formula; symmetry; case; functional; a-axis lattice constant [Å]; lattice parameter b [Å]; unit-cell parameter c [Å]; avg. dopant–NN distance (4 neighbors) [Å]; ΔV_atom/V_atom [%]
MgCdSTe; I2_12_12_1; P replacing S (P_S), 1 out of 8; r2SCAN; 6.089; 6.101; 12.45; 2.504; 0.228